Simulation summary

When CH3OH(ads) → CH2OH(ads) + H(ads) on Ir(111) at a CO precoverage of 3.9 nm⁻² (cell cross-section 1.03 nm^2) is calculated with rev-vdW-DF2 (remark: this method missed its lab check on clean surfaces' barriers; any barrier to entering the layer is left out), the energy of the transition state relative to the gas-phase reactant is 0.28 eV.

We ran r²SCAN+rVV10//rev-vdW-DF2 on the surface reaction SiH2I2_ad → SiH2I_ad + I_ad on Si-terminated NbSi2(10-12) in the presence of 9.1 coadsorbed Cl per nm² (cell cross-section 1.53 nm^2) (remark: the same calculation in rev-vdW-DF2 missed its lab check on clean surfaces' barriers; the layer has a lower arrangement that the search missed; the surface itself rearranges; counts from the reactant's rearranged layer; the top may be too high, as its layer is in a higher form than the reactant's; the search may have missed a lower arrangement of the layer; may include a further rebuilding of the surface) and found that its energy of the transition state relative to the gas-phase reactant is 2.80 eV.

When Al(C5H5)Cl2* → Al(C5H5)Cl* + Cl* over Al/Ru-terminated RuAl(110) is calculated with r²SCAN+rVV10//rev-vdW-DF2 (remark: the same calculation in rev-vdW-DF2 missed its lab check; the slab's lower magnetic state isn't used; the top lies below the separated reactants or products), the energy of the transition state relative to the gas-phase reactant is -3.38 eV.

We ran rev-vdW-DF2 on NH3(ads) → NH2(ads) + H(ads) on Mo(110) at a PF3 precoverage of 3.6 nm⁻² (cell cross-section 1.12 nm^2) (remark: this method missed its lab check on clean surfaces' barriers; any barrier to entering the layer is left out) and found that its energy of the transition state relative to the gas-phase reactant is -0.60 eV.

We ran RPBE//rev-vdW-DF2 on the reaction Rh(MeCp)(chd)* → Rh(cyclo[C(CH2)CHCHCHCH])(chd)* + H* on Rh(111) precovered with 5.7 NH per nm² (1.57 nm² cell, chd: 1,3-cyclohexadiene) (remark: the barrier may be far too high, as the path may not begin at the reactant's lowest pose; any barrier to entering the layer is left out) and found that its energy of the transition state relative to the gas-phase reactant is 2.33 eV.

We ran RPBE//rev-vdW-DF2 on Ru(acac)2(CO)2* → Ru(acac)(CO)2* + acac* on Ru(10-15) with 4.1 CH3 nm⁻² preadsorbed (1.69 nm² cell, acac: acetylacetonate) (remark: any barrier to entering the layer is left out; DFT didn't follow the whole path) and found that its energy of the transition state relative to the gas-phase reactant is 2.76 eV.

We ran RPBE//rev-vdW-DF2 on the dissociation of adsorbed SiF3N(CH3)2 into adsorbed SiF2N(CH3)2 and adsorbed F on the Si-terminated (021) surface of ZrSi2 (c < a < b setting) and found that its energy of the transition state relative to the gas-phase reactant is 0.90 eV.

We ran RPBE//rev-vdW-DF2 on the reaction SiCl4* → SiCl3* + Cl* on Si-terminated tetragonal MoSi2(112) precovered with 8.1 Cl per nm² (1.24 nm² cell) (remark: the layer has a lower arrangement that the search missed; the saddle has no imaginary mode on a rigid slab; the surface itself rearranges; the layer rearranges into a higher form than its reference, and a lower one may exist; may include a further rebuilding of the surface; the saddle is mainly another motion than the bond's breaking) and found that its energy of the transition state relative to the gas-phase reactant is 3.88 eV and its energy of the transition state less that on the clean surface, both relative to the gas is 2.53 eV.

We ran rev-vdW-DF2 on dissociation of adsorbed Al(CH3)2Cl into Al(CH3)2* and Cl* on the Al/Ni-terminated (110) surface of NiAl at an EtCp precoverage of 3.0 nm⁻² (cell cross-section 1.64 nm^2) (remark: this method missed its lab check on clean surfaces' barriers; getting through the layer probably has a higher barrier) and found that its energy of the transition state relative to the gas-phase reactant is 0.18 eV.